{"formula": "Bi2KCs5", "sg": "No. 187", "case": "neutral Cs-site vacancy (next to 4 Bi and 7 Cs), supercell size: 32 atoms", "xc": "r2SCAN meta-GGA", "mean outward displacement of first-shell atoms from the defect site [Å]": -0.184, "greatest distance moved by any host atom [Å]": 1.234}
{"formula": "TiCuTlTe3", "sg": "No. 11", "case": "(010) surface, film thickness 3.9 Å", "xc": "r2SCAN meta-GGA", "⟨dNN⟩ [Å]": 2.683, "film thickness measured between the outermost atomic centers [Å]": 3.210, "minimum interatomic distance [Å]": 2.454}